Relaxed structures from a DFT study of the gas-phase abstraction CoH(PF3)4 + H → Co(PF3)4 + H2

They can include metastable forms and fragments. Learned potentials proposed many of the starting structures.

The reactants' complex (1 Co, 12 F, 2 H and 4 P atoms, doublet), relaxed in ωB97X-D3(BJ):
19
pbc="F F F"
Co -0.139 -0.275 0.08
F -0.985 -1.777 2.824
P -1.421 -1.428 1.362
F -1.706 -2.876 0.866
F -2.9 -1.006 1.665
F 0.857 1.748 2.346
P 1.209 0.491 1.487
F 1.675 -0.439 2.643
F 2.61 0.956 0.975
F -2.948 0.798 -0.805
P -1.47 1.211 -0.542
F -1.179 1.93 -1.898
F -1.749 2.48 0.325
F 0.993 -0.313 -3.356
P 1.689 0.32 -2.103
F 2.516 1.43 -2.855
F 2.844 -0.726 -1.925
H -0.664 -1.053 -1.093
H 0.767 -1.472 0.004

The reactants' complex (1 Co, 12 F, 2 H and 4 P atoms, doublet), relaxed in ωB97X-V:
19
pbc="F F F"
Co 0.022 -0.186 -0.084
F -0.633 -2.577 2.057
P -1.383 -1.435 1.301
F -2.378 -2.315 0.482
F -2.367 -1.021 2.457
F 1.037 2.048 1.998
P 1.234 0.594 1.462
F 1.239 -0.145 2.835
F 2.773 0.659 1.216
F -2.937 0.766 -0.602
P -1.442 1.191 -0.728
F -1.433 1.611 -2.23
F -1.567 2.617 -0.105
F 1.013 -0.315 -3.185
P 1.53 0.195 -1.803
F 2.221 1.516 -2.307
F 2.811 -0.688 -1.695
H -0.587 -1.081 -1.123
H 0.845 -1.434 0.053
